DFT results

Formula & Symmetry & Theory & Result \\
\hline
La$_{7}$Ni$_{16}$ & I$\bar{4}$2m, tetragonal & r2SCAN meta-GGA & La 5d orbital occupancy per atom 2.5; lanthanum 5d band centre (filled states only, Fermi level at zero) -2.76 eV; La 4f orbital occupancy per atom 0.3; lanthanum 4f band centre (filled states only, Fermi level at zero) -1.90 eV; Ni 3d orbital occupancy per atom 8.9; nickel 3d band centre (filled states only, Fermi level at zero) -1.87 eV \\
Cs2CoPdO4 & C2/m & r2SCAN+U+rVV10 & Cs 5p orbital occupancy per atom 5.9; mean energy of the filled cesium 5p states measured from the valence band edge -7.65 eV; Co 3d orbital occupancy per atom 6.9; mean energy of the filled cobalt 3d states measured from the valence band edge -4.24 eV; Pd 4d orbital occupancy per atom 8.5; mean energy of the filled palladium 4d states measured from the valence band edge -2.02 eV \\